First-principles data

According to RPBE//rev-vdW-DF2, surface-bound AlFI<sub>2</sub> on aluminum-terminated Al<sub>3</sub>Ta(110) (remark: the same calculation in rev-vdW-DF2 missed its lab check on binding energies) has a Gibbs adsorption energy within the harmonic approximation at 200 °C and 10 Pa of -0.34 eV, a Gibbs adsorption energy within the harmonic approximation at 300 °C and 10 Pa of -0.06 eV and a Gibbs adsorption energy within the harmonic approximation at 400 °C and 10 Pa of 0.21 eV.
At the rev-vdW-DF2 level, SiF<sub>3</sub>CH<sub>3</sub>/Mo(110) (remark: this method missed its lab check on binding energies) shows a Gibbs adsorption energy within the harmonic approximation at 200 °C and 10 Pa of 0.81 eV, a Gibbs adsorption energy within the harmonic approximation at 300 °C and 10 Pa of 1.03 eV and a Gibbs adsorption energy within the harmonic approximation at 400 °C and 10 Pa of 1.25 eV.
According to optB88-vdW//rev-vdW-DF2, SiClF<sub>3</sub> adsorbed on Si-terminated t-WSi<sub>2</sub>(112) (remark: the same calculation in rev-vdW-DF2 missed its lab check on binding energies) has a Gibbs adsorption energy within the harmonic approximation at 200 °C and 10 Pa of 0.80 eV, a Gibbs adsorption energy within the harmonic approximation at 300 °C and 10 Pa of 1.03 eV and a Gibbs adsorption energy within the harmonic approximation at 400 °C and 10 Pa of 1.25 eV.
According to r2SCAN+rVV10//rev-vdW-DF2, SiH<sub>2</sub>F<sub>2</sub> on Ni/Si-terminated NiSi(111) (remark: the same calculation in rev-vdW-DF2 missed its lab check on binding energies) has a Gibbs adsorption energy within the harmonic approximation at 200 °C and 10 Pa of 0.78 eV, a Gibbs adsorption energy within the harmonic approximation at 300 °C and 10 Pa of 1.00 eV and a Gibbs adsorption energy within the harmonic approximation at 400 °C and 10 Pa of 1.21 eV.
According to r2SCAN+rVV10//rev-vdW-DF2, NbCl3 adsorbed on Si-terminated NbSi2(10-12) (remark: the same calculation in rev-vdW-DF2 missed its lab check on binding energies; the surface itself rearranges) has a Gibbs adsorption energy within the harmonic approximation at 200 °C and 10 Pa of -2.86 eV, a Gibbs adsorption energy within the harmonic approximation at 300 °C and 10 Pa of -2.56 eV and a Gibbs adsorption energy within the harmonic approximation at 400 °C and 10 Pa of -2.26 eV.
According to rev-vdW-DF2, surface-bound SiCl<sub>2</sub> on silicon-terminated CoSi<sub>2</sub>(111) (remark: this method missed its lab check on binding energies) has a Gibbs adsorption energy within the harmonic approximation at 200 °C and 10 Pa of -0.94 eV, a Gibbs adsorption energy within the harmonic approximation at 300 °C and 10 Pa of -0.68 eV and a Gibbs adsorption energy within the harmonic approximation at 400 °C and 10 Pa of -0.43 eV.
At the RPBE//rev-vdW-DF2 level, AlCp adsorbed on Al-terminated Al3Ti(110) (remark: the same calculation in rev-vdW-DF2 missed its lab check on binding energies) shows a Gibbs adsorption energy within the harmonic approximation at 200 °C and 10 Pa of -0.08 eV, a Gibbs adsorption energy within the harmonic approximation at 300 °C and 10 Pa of 0.16 eV and a Gibbs adsorption energy within the harmonic approximation at 400 °C and 10 Pa of 0.40 eV.
According to r2SCAN+rVV10//rev-vdW-DF2, H<sub>2</sub> on N/Ti-terminated TiN(100) (remark: the same calculation in rev-vdW-DF2 missed its lab check on binding energies) has a Gibbs adsorption energy within the harmonic approximation at 200 °C and 10 Pa of 0.74 eV, a Gibbs adsorption energy within the harmonic approximation at 300 °C and 10 Pa of 0.91 eV and a Gibbs adsorption energy within the harmonic approximation at 400 °C and 10 Pa of 1.09 eV.